Simulation summary

formula & symmetry & case & theory & remark & result & measured \\
\hline
rhombohedral SrCa2TeO6 & R-3, No. 148 & neutral antisite Sr on the Ca sublattice, 40-atom supercell, referenced to the pure elements & PET-OMat-S (machine-learned potential) & - & E_f 0.10 eV & - \\
monoclinic Y2Ni2Cu3(100) surface & C2/m, No. 12 & d_slab = 8.8 Å & HISS & doubtful: it includes the strain energy of another functional's geometry & E_surf 1.10 J/m2 & - \\
hexagonal delafossite YCuO2(11-20) surface & - & d_slab = 8.8 Å & DFT-HSE06 & - & calculated electronic band gap 3.35 eV & bulk YCuO2 (phase not stated): optical gap = 3.5 eV \\
tetragonal AgCu2PSe4(100) surface & I-42m, No. 121 & d_slab = 5.7 Å & DFT (LDA) & doubtful: it includes the strain energy of another functional's geometry & E_surf 0.61 J/m2 & - \\
VTa2NbC4 & R-3m & W substituting for Nb, 1 in 4 & r²SCAN+rVV10 & - & energy of substitution 1.68 eV & - \\
orthorhombic In5Al & Cmmm, No. 65 & neutral interstitial H atom, 36-atom host supercell & DFT-r2SCAN & - & average DOS within approximately ±0.4 eV of the Fermi level 0.415 states/eV per atom & - \\
HfTiS2Se2 & - & two-dimensional crystal & DFT-r2SCAN & - & calculated largest E_g near the Fermi energy 0.405 eV; calculated gap between the highest occupied and lowest unoccupied levels 0.405 eV & - \\
hexagonal YMn6Ge6(10-11) surface & P6/mmm, No. 191 & d_slab = 3.9 Å & PBEsol+SOC & - & net magnetic moment μ 1.21 μ_B/atom & - \\
orthorhombic Cd3Hg2SeTe4 & Imm2, No. 44 & - & MACE-MPA-0 (machine-learned potential) & without LO-TO splitting & highest Γ-point phonon frequency 157 cm⁻¹ & - \\
Sr2AuAl7 & P4mm & Ga substituting for Al (site 1 of 5), 1 in 28 & DFT-HSE06 & - & average DOS within approximately ±0.4 eV of the Fermi level 0.248 states/eV per atom & - \\
monoclinic Sr2In2O5(100) surface & C2/m, No. 12 & d_slab = 9.6 Å & mBEEF & - & calculated E_g (direct) 2.230 eV & - \\
monoclinic NbWS3Se & P2_1/m, No. 11 & two-dimensional crystal, 2-layer & r²SCAN+D3(BJ) & - & work function 5.77 eV & - \\
rhombohedral Rh3S8 & R-3, No. 148 & neutral S monovacancy (3-fold site), 33-atom host supercell & DFT-r2SCAN & - & mean radial displacement of the defect's first coordination shell (positive outward) -0.015 angstrom; maximum change in position of a host atom 0.205 angstrom & - \\
tetragonal TiFe2Al5(100) surface & I4/mmm, No. 139 & d_slab = 9.8 Å & DFT (LDA) & - & average DOS within approximately ±0.2 eV of the Fermi level 0.797 states/eV per atom; near-E_F spin polarization -44.11 %; largest local magnetic moment (spin contribution) 2.278 μB & - \\
orthorhombic Mn4GaAl(100) surface & Cmmm, No. 65 & d_slab = 5.8 Å & DFT-r2SCAN & - & net magnetic moment μ 2.34 μ_B/atom & - \\
hexagonal SnAt2 & P6_3mc, No. 186 & two-dimensional crystal, 2-layer & TASK & - & electron affinity 3.05 eV & - \\
monoclinic TaMoAs4 & P2/m, No. 10 & - & DFT-HSE06 & - & atomic volume 17.2 Å^3/atom & - \\
rhombohedral Mg4Pd3Au & R-3m, No. 166 & - & GAM & - & average DOS within approximately ±0.2 eV of the Fermi level 0.354 states/eV per atom & - \\
tetragonal Ca2IrCuN & P4/mmm, No. 123 & Ru substituting for Ir, 1 of 6 replaced & SevenNet-l3i5 (machine-learned potential) & - & energy of substitution 0.34 eV & - \\
CaLaPTe & R3m & - & DFT-PBEsol & - & conduction-band effective mass 0.36 m₀ & - \\
trigonal Sc3Au2Cu & P-3m1, No. 164 & - & TM & doubtful: it includes the strain energy of another functional's geometry & ΔE_f -0.55 eV atom⁻¹ & - \\
rhombohedral TiCoSi4(11-20) surface & R-3m, No. 166 & d_slab = 5.4 Å & SCAN+rVV10 & - & work function 4.60 eV & - \\
güggenite (MgCu2O3) & - & (010) surface plane, d_slab = 14.0 Å & LDA+U & doubtful: it includes the strain energy of another functional's geometry & E_surf 1.71 J/m2 & - \\
Cs2AgBiCl6 & I4/m & (100) surface, 7.5 Å film & DFT-r2SCAN & - & electron affinity 3.50 eV & - \\